First-principles data

Task: estimate the r2SCAN result for trigonal BaSbAsO6 in P312, No. 149.
Answer: 298 K rms displacement ⟨u_c²⟩^(1/2) of barium atoms 0.076 angstrom, rms vibrational amplitude of barium in a direction perpendicular to c at 298 K 0.099 angstrom, 298 K rms displacement ⟨u_c²⟩^(1/2) of antimony atoms 0.079 angstrom, rms vibrational amplitude of antimony in a direction perpendicular to c at 298 K 0.062 angstrom, 298 K rms displacement ⟨u_c²⟩^(1/2) of arsenic atoms 0.079 angstrom and rms vibrational amplitude of arsenic in a direction perpendicular to c at 298 K 0.063 angstrom

Q: What does r2SCAN+rVV10 give for B2 RbCl?
A: The Rb root mean square displacement (1D RMSD) at 0 K is 0.054 angstrom and the Cl root mean square displacement (1D RMSD) at 0 K is 0.064 angstrom.

Q: What does r2SCAN+rVV10 and r2SCAN give for hexagonal ordered Sr0.5Ca0.5P in P-62m, No. 189?
A: The Fröhlich polaron constant α of conduction electrons is 0.850, the electron polaron binding energy is 30 meV, the polaronic electron mass is 0.46 mₑ, the dimensionless Fröhlich hole–phonon coupling constant is 0.871, the polaron binding energy for holes is 31 meV and the effective mass of the hole polaron is 0.66 mₑ.

Task: estimate the r2SCAN result for tetragonal ordered Hf0.5Zr0.5O2 in P-4m2, No. 115.
Answer: 11 component of the elastic stiffness tensor in Voigt notation 385 GPa, 12 component of the elastic stiffness tensor in Voigt notation 238 GPa, 13 component of the elastic stiffness tensor in Voigt notation 66.8 GPa, 33 component of the elastic stiffness tensor in Voigt notation 307 GPa, 44 component of the elastic stiffness tensor in Voigt notation 17.6 GPa and 66 component of the elastic stiffness tensor in Voigt notation 178 GPa

Task: estimate the r2SCAN result for hexagonal NaY3SiS7 in P63, No. 173.
Answer: 11 component of the elastic stiffness tensor in Voigt notation 120 GPa, 12 component of the elastic stiffness tensor in Voigt notation 38.3 GPa, 13 component of the elastic stiffness tensor in Voigt notation 55.6 GPa, 33 component of the elastic stiffness tensor in Voigt notation 77.6 GPa and 44 component of the elastic stiffness tensor in Voigt notation 45.6 GPa

Q: What does r2SCAN + SOC give for electrons in Sr2Ti7O16 in R-3 (remark: The electrons are so heavy that they may hop rather than move in bands, which the calculation assumes)?
A: The S (900 K, doping 1e+18 cm⁻³) is -880 μV K⁻¹, the S (900 K, doping 1e+19 cm⁻³) is -682 μV K⁻¹, the S (900 K, doping 1e+20 cm⁻³) is -483 μV K⁻¹ and the S (900 K, doping 1e+21 cm⁻³) is -283 μV K⁻¹.

Q: What does r2SCAN+U give for orthorhombic VO in Pmmn, No. 59?
A: The V root mean square displacement (1D RMSD) at 0 K is 0.038 angstrom and the O root mean square displacement (1D RMSD) at 0 K is 0.052 angstrom.

Q: What does r2SCAN give for monoclinic CaNbSi2O7 in C2, No. 5 (at T = 300 K)?
A: The intragranular κ_lat along the a axis (grain size 100 nm) is 3.5 W m⁻¹ K⁻¹, the intragrain lattice thermal conductivity along b for a grain size of 100 nm is 2.4 W m⁻¹ K⁻¹ and the κL along c in a single 100 nm grain is 3.6 W m⁻¹ K⁻¹.